monoclinic Na12Cd6Te11 (sodium cadmium telluride) (space group #8)
functional: r2SCAN+rVV10
computed min. direct gap: 1.64 eV

tetragonal aluminum tetraoxycarbide (space group #82)
functional: DFT-r2SCAN
computed min. direct gap: 4.15 eV

monoclinic Ca8(OH)14Te·H2O (space group #8)
functional: DFT-HSE06
computed min. direct gap: 3.85 eV

Er3Au3Sb4 (space group I-43d)
functional: DFT-HSE06
remark: 4f levels left out
computed min. direct gap: 1.16 eV

Mg2TiO3 (space group P-6m2)
functional: DFT-HSE06
computed min. direct gap: 2.32 eV

Zn3SeS2 (space group Cc)
functional: DFT-HSE06
computed min. direct gap: 2.90 eV
computed E_g (with SOC): 2.83 eV
calculated density: 4.48 g/cm^3
energy relative to the most stable decomposition products: 6 meV atom⁻¹

RbYSn2O6 (space group P21/c)
functional: DFT-HSE06
computed min. direct gap: 2.90 eV

rhombohedral scandium chromite (space group #161)
functional: DFT-HSE06
computed min. direct gap: 4.62 eV
calculated density: 4.59 g/cm^3
energy relative to the most stable decomposition products: 40 meV atom⁻¹

monoclinic Ag2Cd2InV3O12 (space group #9)
functional: DFT-HSE06
computed min. direct gap: 3.63 eV

triclinic MgBr4Cl5 (space group #1)
functional: DFT-HSE06
computed min. direct gap: 2.46 eV

rhombohedral AcGaO3 (actinium gallium oxide) (space group #167)
functional: DFT-HSE06
computed min. direct gap: 5.04 eV
calculated density: 9.35 g/cm^3
energy relative to the most stable decomposition products: -10 meV atom⁻¹

hexagonal SiB2N3 (space group #174)
functional: DFT-HSE06
computed min. direct gap: 2.75 eV

tetragonal AgCd2AlSe4 (silver cadmium aluminum selenide) (space group #121)
functional: DFT-HSE06
computed min. direct gap: 1.86 eV

monoclinic LiSrCaMg2ScN4 (space group #11)
functional: DFT-HSE06
computed min. direct gap: 3.28 eV
computed E_g (with SOC): 3.25 eV

monoclinic NiV4S8 (nickel vanadium sulfide) (space group #12)
functional: DFT-HSE06
computed min. direct gap: 1.21 eV

tetragonal Mg2TlSn2As5 (magnesium thallium tin arsenide) (space group #81)
functional: DFT-HSE06
computed min. direct gap: 0.67 eV

half-Heusler ZrIrAs
functional: DFT-HSE06
computed min. direct gap: 1.06 eV
computed E_g (with SOC): 0.87 eV

rhombohedral AlSbTe3 (space group #160)
functional: DFT-HSE06
computed min. direct gap: 1.43 eV

tetragonal CuAlSiTe4 (space group #82)
functional: DFT-HSE06
computed min. direct gap: 1.29 eV

BaSe3S4 (space group P3)
functional: DFT-HSE06
computed min. direct gap: 2.27 eV

orthorhombic BeSi2CN2 (space group #36)
functional: DFT-HSE06
computed min. direct gap: 3.99 eV
calculated density: 3.26 g/cm^3
energy relative to the most stable decomposition products: 48 meV atom⁻¹

kappa-aluminum oxide
functional: DFT-HSE06
computed min. direct gap: 7.04 eV
calculated density: 3.78 g/cm^3
energy relative to the most stable decomposition products: 25 meV atom⁻¹
lab value: density 3.72 g/cm³ (κ); Al2O3 (α, R-3c): band gap 8.8 eV (direct)

K2Mg2AsP (space group P4mm)
functional: DFT-HSE06
computed min. direct gap: 2.21 eV
computed E_g (with SOC): 2.11 eV
calculated density: 2.48 g/cm^3
energy relative to the most stable decomposition products: 3 meV atom⁻¹

orthorhombic Al2AsP (space group #26)
functional: DFT-HSE06
computed min. direct gap: 2.47 eV
computed E_g (with SOC): 2.31 eV